Calculated properties

At the r2SCAN meta-GGA level, Ba8Pd4Te3S (C2/m) shows a V/N of 38 Å³/atom.